{"compound": "SiC", "space_group": "F-43m", "system": "Cr on Si's site at the Si core of the Lomer edge dislocation, Burgers vector 1/2⟨110⟩, line along ⟨110⟩, glide plane (001), core structure: 5/7 ring, one defect per 12.3 Å of line", "method": "r2SCAN", "remark": "the crystal between the cell's cores is strongly sheared", "distance between chromium and its closest atom in the bulk, charge 0 [Å]": 1.95, "Löwdin charge of Cr in the bulk, charge state 0 [e]": 1.10, "m_Hirshfeld(Cr) in the bulk, q = 0 [μB]": 1.93, "defect-induced volume change upon relaxation in the bulk, charge 0 [Å^3]": 2.9}
{"compound": "gallium(III) arsenide", "space_group": "F-43m, No. 216", "system": "Cr substituting for Ga at the Ga-core 60° perfect dislocation, Burgers vector 1/2⟨110⟩, line along ⟨110⟩, glide plane (111), core structure: glide set, with a 5/7 ring and a single period, one defect per 16.0 Å of line", "method": "r2SCAN", "distance between chromium and its closest atom in the bulk, charge -1 [Å]": 2.46, "Löwdin charge of Cr in the bulk, charge state -1 [e]": 0.86, "m_Hirshfeld(Cr) in the bulk, q = -1 [μB]": 3.57}